HSE06 on r2SCAN geometries gives SiC (polytype 4H, P63mc) with 7.6×10²⁰ cm⁻³ of Sb impurities at 1.56% occupancy of the C sublattice (periodic array of neutral dopants, site beside 4 Si (hexagonal), at the undoped r2SCAN lattice, site symmetry 3m, no spin-orbit coupling) (remark: not checked against measurements; another form is close in energy, and other methods may prefer it) a band velocity relative to the undoped band's (corrected for the array's band folding, at the Fermi surface) of 0.99, a spectral weight kept by the unfolded band (at the Fermi surface) of 95 %, a share of the band on Sb (at the Fermi surface) of 3.2 % and a share of the band on the replaced atom before doping (at the Fermi surface) of 0.3 %.
LAK on r2SCAN geometries gives Se-doped InP (F-43m, 6.25% of P sites substituted, 1.2×10²¹ cm⁻³) (periodic array of neutral dopants, at the undoped r2SCAN+rVV10 lattice, no spin-orbit coupling) (remark: not checked against measurements) a band velocity relative to the undoped band's (corrected for the array's band folding, at the Fermi surface) of 1.01, a spectral weight kept by the unfolded band (at the Fermi surface) of 83 %, a share of the band on Se (at the Fermi surface) of 5.2 % and a share of the band on the replaced atom before doping (at the Fermi surface) of 2.6 %.
LAK on r2SCAN geometries gives InP (F-43m) with Mg on 1.56% of the In sites (3.1×10²⁰ cm⁻³) (periodic array of neutral dopants, at the undoped r2SCAN+rVV10 lattice, no spin-orbit coupling) (remark: not checked against measurements) a band velocity relative to the undoped band's (corrected for the array's band folding, at the Fermi surface) of 0.97, a spectral weight kept by the unfolded band (at the Fermi surface) of 98 %, a share of the band on Mg (at the Fermi surface) of 0.2 % and a share of the band on the replaced atom before doping (at the Fermi surface) of 0.4 %.
DFT (r2SCAN) gives Hf-substituted InGaZnO4 (R3m, 11.1% of the Zn sublattice, 1.4×10²¹ cm⁻³) (crystal with Ga and Zn in separate layers, periodic array of neutral dopants, at the undoped r2SCAN lattice, no spin-orbit coupling) (remark: not checked against measurements) a band velocity relative to the undoped band's (corrected for the array's band folding, at the Fermi surface) of 1.01, a spectral weight kept by the unfolded band (at the Fermi surface) of 97 %, a share of the band on Hf (at the Fermi surface) of 1.0 % and a share of the band on the replaced atom before doping (at the Fermi surface) of 1.1 %.